Simulation summary

With r2SCAN + a Boltzmann size-effect model, we obtain for Pt$_8$Ti in #139 ((111) top surface, current along [10-1], single crystal with fully diffuse surfaces) (remark: not checked against measurements; its bulk resistivity comes from a calculation that missed its lab check) a line resistivity at 295 K (5 nm CD, aspect ratio 1) of 29.1 μΩ-cm, a line resistivity at 295 K (10 nm CD, aspect ratio 1) of 20.8 μΩ-cm and a line resistivity at 295 K (20 nm CD, aspect ratio 1) of 16.5 μΩ-cm. With HSE06 (relaxed in HSE06), we obtain for N_O in a-InGaZnO$_4$ (at an O site originally bonded to Ga at 1.86 Å, In at 2.17 Å, Zn at 2.18 Å, Zn at 2.19 Å, Fermi level at the conduction band minimum, against ½N2 and ½O2) (remark: a learned potential made the glass; not checked against measurements, and a related check on crystals missed; one site in one model) a formation energy in charge state +1 of 4.89 eV, a formation energy in charge state 0 of 4.45 eV and a formation energy in charge state -1 of 3.73 eV. With ωB97X-D3(BJ), we obtain for gaseous CHBrI⁻ (singlet, anion of: bromoiodomethyl radical) a distance between the carbon and hydrogen atoms of 1.103 Å, a distance between the carbon and bromine atoms of 2.032 Å, a distance between the carbon and iodine atoms of 2.232 Å, an angle subtended at C by Br and H of 98 degrees, an angle subtended at C by Br and I of 105 degrees and an angle subtended at C by H and I of 97 degrees. With CCSD(T)//ωB97X-D3(BJ), we obtain for the gas-phase dissociative electron attachment e⁻ + Ir(O2CH)2 → Ir(O2CH) + O2CH⁻ (remark: not checked against measurements; a ground state's spin is unsure) a thermochemical threshold at 0 K of 1.65 eV. Calculations on W$_{Ga}$ in monoclinic gallium sesquioxide (charge +2, spin 1/2, on the Ga site with 6 O at a mean 2.00 Å, about Cs symmetry, nucleus: Ga with 4 O at 1.82 to 1.89 Å, 3.38 Å from the atom with the most spin, mean of 2 alike) with DD-PBE0 on HSE06 geometries (remark: the isotropic part lacks core polarization) yield a ⁶⁹Ga isotropic hyperfine coupling of 75.8 MHz and an anisotropic part (A∥ − a$_{iso}$)/2 of the ⁶⁹Ga hyperfine interaction of 3.51 MHz. With r2SCAN+rVV10, we obtain for a 5-atom iridium cluster adsorbed on the α-cristobalite SiO$_2$(101) surface bearing 2.4 trimethylsiloxy and 2.4 OH groups per nm² (unreacted with the surface) (remark: this method missed its lab check; may include a change of the surface itself; an atom lies within the surface; rests on an intact structure that is metastable against reacting with the surface; the flat form isn't level) an energy of the heaped or upright form less the flat-lying form of -0.10 eV. Calculations on the reaction Si-N + HF → Si-F + H-N of one molecule with one Si-N bond in amorphous SiN:H containing 20 at.% hydrogen (modeled as Si$_{44}$N$_{62}$H$_{26}$) (at one 1.76 Å bond picked as typical, with the attacked Si bonded to 4 N, and the leaving N to 3 Si at angles of 120° and 122° to the bond) with PBE0-D3(BJ) on r2SCAN+rVV10 geometries (remark: the same calculation in r2SCAN+rVV10 missed its lab check on reaction energies; the glass is a bond-switching model; other bonds change too; the attacked bond doesn't fully break) yield an energy of reaction from the separated gas molecule and glass, negative when energetically favored of 0.62 eV. Calculations on the reactant complex (RC) of MoO$_2$Br$_2$(g) + cyclo[NHSiH$_2$NHSiH$_2$](g) → MoO$_2$(NHSiH$_2$NHSiH$_2$Br)Br(g) (singlet; second reactant: a molecular model of a silazane ring of two Si; surface modeled: silicon nitride) with ωB97X-D3(BJ) yield a d(Mo–Br) for the bond broken by the reaction of 2.52 Å, a molybdenum-bromine bond order from Mayer analysis for the bond that the reaction breaks of 0.89, a d(Si–N) for the bond broken by the reaction of 1.80 Å, a silicon-nitrogen bond order from Mayer analysis for the bond that the reaction breaks of 0.84, a molybdenum–nitrogen distance for the bond that the reaction forms of 2.23 Å and a Mo-N Mayer bond order (bond formed by the reaction) of 0.46. Calculations on the gas-phase dissociative ionization e⁻ + Mo(NtBu)2 → Mo(NtBu) + NtBu⁺ (rearranged) + 2 e⁻ with B2GP-PLYP-D3(BJ)//ωB97X-D3(BJ) (remark: not checked against measurements; a ground state's spin is unsure; spin-contaminated) yield a thermochemical threshold at 0 K of 11.12 eV. With optB88-vdW//r2SCAN+rVV10, we obtain for trimethylgallium adsorbed on a full inhibitor layer of aniline (bound by aniline + OH* → C6H6N* + H2O; 4.5 per nm²), less one molecule per cell, on amorphous Al$_2$O$_3$ with 7.2 OH/nm² (1.11 nm² cell) (remark: not checked against measurements; one patch of a glass that a learned potential made; the slab has a lower form) an adsorption energy of the intact molecule, negative when bound of -1.02 eV. Calculations on the 13 O atoms (those within 4 Å of the defect) at an O vacancy holding one H (charge +1; as H on metal; the missing O was bonded to 4 In; nearest metals In at 2.0 Å, In at 2.3 Å, In at 2.5 Å, In at 2.7 Å and In at 3.6 Å) in amorphous In-Ga-Zn-O (In:Ga:Zn = 2:1:1) with DFT (r2SCAN) (remark: not checked against measurements; a learned potential made the glass; without the cell's charged background, about 0.2 eV higher per unit of positive charge) yield an average defect-induced change in the initial-state O 1s binding energy of the same atoms of 0.17 eV. Calculations on the reaction O(surface) + 2 HF(g) → 2 F(surface) + H2O(g) on rearranged form of fluorinated rutile TiO2(110), with terminal F and bridging F, after replacing 3.5 O per nm² by 2 F each (1.15 nm² cell) with r2SCAN+rVV10 (remark: not checked against measurements; a rebuilt layer, which a real surface needn't reach; sensitive to the slab's thickness) yield an avg. reaction energy, zero to current coverage of -0.98 eV and a ΔE$_r$ averaged over the coverage interval starting at 2.6 nm⁻² and ending at this coverage of -1.00 eV. Calculations on the N$_{i}$–As$_{Si}$ pair in 4H-carborundum in #186 (4H polytype, charge +1, spin 1/2, on the quasi-cubic site of Si, about C1 symmetry, nucleus: Si with 4 C at 1.80 to 1.88 Å, 1.8 Å from the atom with the most spin) with hybrid DFT (HSE06) (remark: the isotropic part lacks core polarization) yield a smallest-magnitude principal value of the ²⁹Si hyperfine tensor of 30.3 MHz, a ²⁹Si principal hyperfine coupling constant (intermediate in magnitude) of 31.0 MHz and a ²⁹Si A-tensor eigenvalue of greatest magnitude of 33.9 MHz. With ωB97M-V//ωB97X-D3(BJ), we obtain for the gas-phase dissociation GaMe(OMe)⁺ → Ga(OMe) + CH3⁺ (remark: not checked against measurements) a D(0 K) of 4.03 eV. With a collision-limit estimate on ωB97M(2)//PBE0-D3(BJ), we obtain for the gas-phase reaction SiEt(NMe2)3 → SiEt(NMe2)2 + NMe2 (remark: not checked against measurements) an upper bound on log10(k∞/s⁻¹) at 200 °C of -25.1, an upper bound on log10(k∞/s⁻¹) at 300 °C of -17.1 and an upper bound on log10(k∞/s⁻¹) at 400 °C of -11.6. Calculations on aqueous-phase Ge–H bond breaking induced by OH⁻ in the GeH(SiH$_3$)F–H cluster representing SiGe (3 further explicit waters, etchant at 1 mol/L, associative path) with DLPNO-CCSD(T)/CBS//B3LYP-D4 plus ωB97M-V/SMD solvation (remark: this method missed its lab check; the change with temperature is unreliable; ωB97M-V's barriers for Ge and SiGe are far above those from measured etch rates) yield a per-bond log10 TST rate (rate in s⁻¹) for 1 M etchant at T = 80 °C of -3.0. Calculations on the H$_{i}$–V$_{Si}$ pair in elemental silicon (Si) (charge +1, C3v symmetry, local vibrational mode: the highest of 2, mainly a stretch of Si-H) with PBEsol at r2SCAN's lattice yield an ω$_{harm}$ (64-site cell, 1 k-point) of 2017 1/cm. With B3LYP-D4/C-PCM with no outer waters, we obtain for the water-solvated [PtCl(OH)$_3$(H$_2$O)$_2$] complex (octahedral, singlet) a highest harmonic vibrational frequency of 3756 1/cm. Calculations on a 4-atom palladium cluster on the bare (001) face of β-Mo$_2$N (lowest form found, unreacted with the surface) with RPBE (remark: the same calculation in r2SCAN+rVV10 missed its lab check) yield a cluster binding energy per atom vs. separated adatoms on the surface (positive = bound) of -0.13 eV, a dissociation energy for loss of one atom as an isolated adatom of 0.24 eV and an E$_b$/n relative to isolated gas-phase atoms (positive = bound) of 3.21 eV. With RPBE on rescaled rev-vdW-DF2 geometries, we obtain for inward transport of oxygen atoms at the (10$\bar{1}$0)-oriented ruthenium surface (1.4 O atoms/nm², from its most stable site on the surface to that up to 2.15 Å deep) a ZPE-uncorrected overall barrier of 3.80 eV. Calculations on a C atom (bonded to H and 2 N; C-N 1.33 to 1.34 Å) of intact adsorbed 1,2,4-triazole on amorphous HfO$_2$ with 6.7 OH groups/nm² (coverage 0.84 per nm²) with r2SCAN ΔSCF on r2SCAN+rVV10 geometries (remark: not checked against measurements; one small patch, and a learned potential made the glass; less sure, as electrons probably drifted into a level that the hole pulls down) yield a core-level C 1s binding-energy shift (relative to C bonded to H and 2 N in gaseous triazole, 1.32 and 1.34 Å from its heavy neighbours) of -0.98 eV and a final-state (screening) part of the C 1s shift (relative to C bonded to H and 2 N in gaseous triazole, 1.32 and 1.34 Å from its heavy neighbours) of -1.43 eV. Calculations on a 3-monolayer-thick MoSe$_2$ film stacked as AbA BaB AbA (sites lettered from the bottom, anions in capitals) with optB86b-vdW (remark: not checked against measurements) yield an a (constrained to the monolayer lattice constant a$_{ML}$) of 3.291 Å, an interlayer binding energy per interface of 25.32 meV/Å^2, an electrostatic potential offset between vacuum plateaus (top minus bottom) of 0.0 mV and an out-of-plane polarization P_2D (positive upward) of 0.000 pC/m. With rev-vdW-DF2//r2SCAN+rVV10, we obtain for the reaction Hf(OiPr)4 → Hf(OiPr)3* + OiPr* (Hf(OiPr)4 = tetraisopropoxohafnium) at a full inhibitor layer of acetylacetone (enol) (bound by Hacac → C5H7O2* + ½ H2; 2.7 per nm²), less one molecule per cell, on Cu(111) (clean surface) (1.48 nm² cell) (remark: not checked against measurements; from a constrained structure, not a true saddle; the inhibitors move aside, over an unknown barrier) a transition-state energy relative to the separated reactants of 0.20 eV, a transition-state energy relative to the adsorbed state of 0.85 eV and an inhibitor-induced shift in transition-state energy (inhibited minus uninhibited surface, each at its best site) of 1.00 eV. With r2SCAN-D4//ωB97X-D3(BJ), we obtain for the dissociative attachment of a free electron to PtBr(CO)$_2$ (gas phase, products Pt(CO)$_2$⁻ and Br) (remark: not checked against measurements) a thermochemical threshold at 0 K of 0.68 eV. With hybrid DFT (HSE06), we obtain for near-interfacial V_O defect with one S atom added, a-HfO$_2$ on a-InGaZn$_4$O$_7$ (0.6 Å into the amorphous InGaZn4O7 from interface 1) (remark: one site in one model) a spin-only total magnetic moment of the supercell, charge state +4 of 0.00 μ_B, a S–O bond length, the shortest bond of the S atom, in charge state +4 of 1.598 Å and an IAO partial charge on S (charge state +4) of 0.96 e. With transition-state theory on optB88-vdW//r2SCAN+rVV10, we obtain for dicarbonyl(methylcyclopentadienyl)(nitrosyl)molybdenum adsorbed on a full inhibitor layer of (dimethylamino)trimethylsilane (bound by SiMe3(NMe2) → SiC5H14N* + ½ H2; 2.0 per nm²), less one molecule per cell, on bare W(110) (1.48 nm² cell, gas at 10 Pa) (remark: not checked against measurements; with estimated vibrations) a log10 of the equilibrium fractional coverage of the molecular (non-dissociated) precursor state at 250 °C, ignoring its reactions of 0.0. With r2SCAN+rVV10, we obtain for the reaction Al-O + H2O → Al-OH + H-O of one molecule with one Al-O bond in non-crystalline Al$_2$SiO$_5$ (at one 1.7 Å bond picked for a low transition state and for a low product, with the attacked Al bonded to 4 O, and the leaving O to 2 Al at an angle of 126° to the bond, in the product) (remark: a learned potential made the glass; other bonds change too; the attacked bond doesn't fully break) an Al···O separation of the attacked centre and the leaving atom of 1.88 Å, an internuclear distance r between the attacked aluminum and the oxygen of the attacking molecule of 1.94 Å, an O–H distance (O from the molecule, H the transferred atom) of 2.41 Å and a r(leaving O···transferred H) of 0.98 Å. Calculations on the gas-phase ion-pair formation e⁻ + Si(OMe)3 → Si(OMe)2⁺ + OCH3⁻ + e⁻ with r2SCAN-D4//ωB97X-D3(BJ) (remark: not checked against measurements) yield a thermochemical threshold at 0 K of 9.77 eV. Calculations on Co$_{Al}$ in AlCu in #12 (the 4i Al site whose nearest neighbor is Cu at 2.43 Å, cell with β = 125°) with PBEsol + defect scattering theory (remark: not checked against measurements; the functionals differ widely) yield an orientationally averaged specific residual resistivity (dilute limit) of 17.2 μΩ cm per at.%. Calculations on the gas-phase dissociative ionization e⁻ + Ir(PF3) → Ir + PF3⁺ + 2 e⁻ with CCSD(T)//ωB97X-D3(BJ) (remark: not checked against measurements; includes a large, rough spin-orbit shift) yield a thermochemical threshold at 0 K of 14.00 eV. With DFT (r2SCAN), we obtain for a Ga atom (bonded to 4 O at 1.82 to 1.88 Å) (the lower in coupling of 2 such) in amorphous Ga-Zn mixed oxide with a molar Ga-to-Zn ratio of 1:2 (defect-free, quenched sample 2) (remark: such values missed their lab check; a learned potential made the glass) a NQCC C_Q for Ga-71 of 7.6 MHz and an electric-field-gradient (EFG) asymmetry η of 0.62. With LAK on r2SCAN geometries, we obtain for an O vacancy (charge +1; the missing O was bonded to 3 Ga; nearest metals Ga at 1.8 Å, Ga at 2.0 Å, Ga at 2.2 Å, Ga at 3.1 Å and Zn at 3.1 Å) in amorphous In-Ga-Zn-O (In:Ga:Zn = 1:4:1) (remark: not checked against measurements; a learned potential made the glass; it may ionize in a larger cell; this form is never the stable one in HSE06) a standard deviation of the complete electron paramagnetic resonance line shape from hyperfine coupling to indium, gallium and hydrogen nuclei of 100.6 mT, a second-moment width √M$_2$ of the full In, Ga and H ESR hyperfine envelope omitting the nucleus with the largest share of M$_2$ of 21.8 mT and a spin-density participation ratio normalised to a cell of about 170 atoms of 0.041.